When LuPtGa (Pnma, orthorhombic) is calculated with r²SCAN, the D(EF) is 0.44 per eV per atom.
We ran r²SCAN on Co2RhAl3 (P4/mmm) and found that its D(EF) is 0.21 per eV per atom.
When La2RuAl (P6_3cm, hexagonal) is calculated with r²SCAN, the D(EF) is 1.01 per eV per atom.
When PdInBi3 (C2/m, monoclinic) is calculated with r²SCAN+rVV10, the D(EF) is 0.37 per eV per atom.
We ran r²SCAN on SrRh6SiBi3 (P-6m2, hexagonal) and found that its D(EF) is 0.34 per eV per atom.
We ran r²SCAN on Sc5ZrRh4 (P4/mmm) and found that its D(EF) is 0.51 per eV per atom.
We ran r²SCAN on Cr2CoB2 (P4/mbm, tetragonal) and found that its D(EF) is 0.47 per eV per atom.
We ran r²SCAN on Zn3Al (C2/m) and found that its D(EF) is 0.28 per eV per atom.
When Nb6MoIr (Amm2, orthorhombic) is calculated with r²SCAN, the D(EF) is 0.51 per eV per atom.
When Y3In2Al4 (C2/m, monoclinic) is calculated with r²SCAN, the D(EF) is 0.35 per eV per atom.
When CaZn2Ge2 (I4/mmm) is calculated with r²SCAN, the D(EF) is 0.21 per eV per atom.
We ran r²SCAN on Y3Ni7B2 (P6_3/mmc, hexagonal) and found that its D(EF) is 0.49 per eV per atom.